abstraction reaction (EtCp)Ir(CO)2 + OH -> Ir(cyclo[C(CH2CH2)CHCHCHCH])(CO)2 + H2O (gas phase); ωB97M-V//ωB97X-D3(BJ) (remark: this method missed its lab check on transition metals' reaction enthalpies); 298 K reaction enthalpy: -65.9 kJ/mol; Gibbs free energy of the products relative to the reactants at 100 °C and 1 bar: -71.1 kJ/mol; Gibbs free energy of the products relative to the reactants at 200 °C and 1 bar: -72.8 kJ/mol; Gibbs free energy of the products relative to the reactants at 300 °C and 1 bar: -74.6 kJ/mol; Gibbs free energy of the products relative to the reactants at 400 °C and 1 bar: -76.5 kJ/mol
gas-phase dissociative ionization e⁻ + Ni(MeCp)F → NiF + MeCp⁺ + 2 e⁻; CCSD(T)//ωB97X-D3(BJ) (remark: not checked against measurements; a ground state's spin is unsure); thermochemical threshold at 0 K: 12.07 eV
oxygen vacancy (V_O) in the vicinity of the Si2N2O/Si(001) interface, 4.5 Å into the amorphous Si2N2O from interface 1, at a site bonded to 2 Si; TASK (remark: one site in one model; shallow levels aren't counted); charge state stable for all Fermi levels in the Si band gap: 0.00 e
A-type lanthanum(III) oxide, Si_La–H_i, charge +1, spin 1/2, about C1 symmetry, nucleus: La with 7 O at 2.33 to 2.80 Å and 1 H at 2.79 Å, with the most spin; HSE (remark: hardly checked against measurements for such a metal; this charge is never the stable one; probably depends on the cell's size; the orbital term is left out, and may be large; the isotropic part lacks core polarization); smallest-magnitude principal value of the ¹³⁹La hyperfine tensor: 49.2 MHz; intermediate-magnitude principal value of the ¹³⁹La hyperfine tensor: 51.0 MHz; largest-magnitude principal value of the ¹³⁹La hyperfine tensor: 87.6 MHz
the gas-phase protolysis WH2Cp2 + CH3C(O)OH → WH2(CH3C(O)O)Cp + CpH; r2SCAN-D4//ωB97X-D3(BJ) (remark: the same calculation in ωB97M-V missed its lab check on transition metals' reaction enthalpies); 298 K reaction enthalpy: 122.0 kJ/mol
non-crystalline In–Ga–Zn oxide with [In]:[Ga]:[Zn] = 5:1:6, O atom (bonded to 3 In and 1 Zn; 3.56 Å from the defect) at an O vacancy (charge +2; the missing O was bonded to 4 Zn; nearest metals Zn at 2.5 Å, Zn at 2.6 Å, Zn at 2.6 Å, Zn at 2.9 Å and Zn at 3.0 Å); LAK on r2SCAN geometries (remark: such values missed their lab check; a learned potential made the glass); ¹⁷O C_Q: -1.52 MHz
baddeleyite-type hafnium dioxide, Mg_Hf–v_O, on the O site with 3 Hf neighbours at a mean 2.08 Å, net spin 1 μB at charge -1 and 0 μB at charge -2, in a metastable form at charge -2; HSE (remark: such energies were too low in their lab check); vertical absorption energy for exciting an electron from the defect at charge -2 to the conduction band: 1.68 eV
aqueous reaction of HF2⁻ and NH4⁺ with Si(NHSiH3)F2-NHSiH3 (a model cluster for Si3N4) that breaks the Si–N bond, 3 further explicit waters, etchant at 1 mol/L, its parts already together, associative path; ωB97M-V/SMD//B3LYP-D4 (remark: this method missed its lab check); electronic energy ΔE of the prereaction complex referenced to the free reactants: -27.1 kJ/mol; ΔE_elec of TS1 (Si-F formation) vs. separated reactants: -18.8 kJ/mol; relative electronic energy of the first intermediate (adduct, separated reactants = 0): -65.8 kJ/mol; ΔE(TS2, 2 H transfers) relative to separated reactants: -38.7 kJ/mol; ΔEel(separated reactants → adduct IM2): -77.6 kJ/mol; electronic energy of TS3 (Si–F bond formation) relative to separated reactants: -58.3 kJ/mol
the reaction Ru(CH2CHCH2)2(cod)* + O* → Ru(CH2CHCH2)(cod)* + CH2CHCH2O* on Ru(0001) precovered with 7.5 O per nm², 1.59 nm² cell, cod: 1,5-cyclooctadiene; rev-vdW-DF2 (remark: this method missed its lab check on clean surfaces' barriers; the barrier may be too high, as the path starts above the reactants' lowest state; only an estimate, as no saddle converged; the clean surface's cell may differ in width; the clean surface's value is doubtful); ΔΔE_TS (covered − clean, each vs. gas phase): 0.96 eV
amorphous Ga-Zn oxide (Ga:Zn = 2:1), Zn atom (neighbours O at 1.95, 1.97, 2.06 and 2.12 Å; nearest metal Ga at 2.84 Å; 3.94 Å from the defect) at an O vacancy (charge +2; the missing O was bonded to 3 Ga; nearest metals Ga at 2.5 Å, Ga at 3.3 Å, Zn at 3.3 Å, Zn at 3.4 Å and Ga at 3.5 Å); HSE06 on r2SCAN geometries (remark: such values missed their lab check; a learned potential made the glass; includes a lasting rearrangement of the glass); zinc-67 quadrupolar coupling C_Q: -21.4 MHz; quadrupolar asymmetry parameter ηQ: 0.82
P on Ge's site with added H near the interface of pseudomorphic Si0.5Ge0.5 on Si(001), 3.5 Å into the Si0.5Ge0.5 from interface 1; HISS (remark: one site in one model; the passivant doesn't stay bonded at the defect; not checked against measurements); energy released on binding a free H atom when EF lies at the top of the Si0.5Ge0.5 valence band: 0.66 eV; Eb vs. free H atom (EF = Ev + Eg/2 in Si0.5Ge0.5, > 0 if bound): 1.15 eV; hydrogen binding energy referenced to the isolated atom in the n-type limit (Fermi energy at the CBM of Si0.5Ge0.5, positive if favorable): 1.64 eV
CuI (cuprous iodide) (space group F-43m), in shear on (111) along [11-2], other stresses relaxed; r²SCAN; interatomic distance of the most elongated Cu-I neighbor pair at 38.5% applied shear strain: 2.703 Å; interatomic distance of the most elongated Cu-I neighbor pair at 42% applied shear strain: 2.726 Å; interatomic distance of the most elongated Cu-I neighbor pair at 45.5% applied shear strain: 2.758 Å; interatomic distance of the most elongated Cu-I neighbor pair at 46.4% applied shear strain: 2.771 Å; interatomic distance of the most elongated Cu-I neighbor pair at 47.2% applied shear strain: 2.798 Å; interatomic distance of the most elongated Cu-I neighbor pair at 48.1% applied shear strain: 2.833 Å
Cu (copper) (space group Fm-3m), Ge_Cu-O_i pair, 108-site supercell, 1.82 Å apart, sharing no host neighbours, O beside 3 Cu; RPBE on rescaled r2SCAN geometries (remark: not checked against measurements); binding energy of the complex (positive if association is favoured): -0.083 eV
low quartz (silicon dioxide), As_Si–Ga_Si, charge +1, spin 1/2, about C1 symmetry, nucleus: As with 4 O at 1.65 to 1.68 Å, part of the defect, 4.39 Å from the atom with the most spin; HSE (remark: HSE06, which gave the structure, may spread the hole too far; the isotropic part lacks core polarization; in a test radical the isotropic part was over 25% off the all-electron value); ⁷⁵As isotropic hyperfine coupling constant a_iso: -1.99 MHz; axial hyperfine interaction parameter b for ⁷⁵As (where A∥ = a + 2b): 0.15 MHz
pristine TiN (100) facet, S atom (bonded to C, and to Ti of the surface) of intact adsorbed COS, coverage 0.86 per nm²; RPBE ΔSCF on r2SCAN+rVV10 geometries (remark: not checked against measurements); S 2p3/2 BE shift (after adding the work function of the surface without adsorbates, reference: S attached to C in COS vapor): -6.10 eV
first intermediate on the reaction profile for Ge-O bond breaking in water with HF as the etchant (GeO represented by the Ge(OH)-OGeOH cluster), 3 further explicit waters, etchant at 1 mol/L, associative path; at this point: adduct; ωB97M-V/SMD//B3LYP-D4; Ge-O Wiberg bond order (bond to the leaving group): 0.70; IAO partial charge of the central Ge: 0.90 e; intrinsic atomic orbital (IAO) charge of the departing oxygen: -0.89 e; Wiberg bond index of the newly formed Ge–F bond: 0.59